Ti4HfC2N3 (1 1 0) surface (space group I4mm), 6.5 Å film by DFT (r2SCAN) → vacuum work function 3.03 eV